At the WC level, Li3Ga2AlS5O [Cm] (remark: doubtful) shows a mean electron effective mass of 0.64 electron masses.
According to LDA, a sheet of Hf2TiS6 [C2/m] (2 layers) (remark: doubtful: the cells may differ in a second way, such as a distortion that only some of them made, so their differences needn't come from the stated change) has a mean electron effective mass of 0.48 electron masses.